DFT results

InP (indium(III) phosphide), Sn_{In}-V_{P} complex, lowest-energy configuration for each charge state | HSE06 | ΔEf (q = 0) at a hydrostatic volume change ΔV/V0 = -1.5% -97 meV | ΔEf (q = 0) at a hydrostatic volume change ΔV/V0 = +1.5% 76 meV | formation energy shift for q = 0 under +2% in-plane biaxial strain on (001), energetically preferred orientation -9 meV | strain-induced shift in formation energy for the lowest-energy defect orientation, uniaxial stress along [110], -1% strain, q = 0 -128 meV | strain-induced shift in formation energy for the lowest-energy defect orientation, uniaxial stress along [110], +1% strain, q = 0 -25 meV
amorphous gallium zinc oxide with an atomic Ga:Zn ratio of 2:1, O atom (bonded to 2 Ga and 1 Zn at 1.81 to 2.02 Å), defect-free quenched configuration #3 | r2SCAN with semicore states (remark: such values missed their lab check; a learned potential made the glass) | oxygen-17 quadrupolar coupling C_Q 5.14 MHz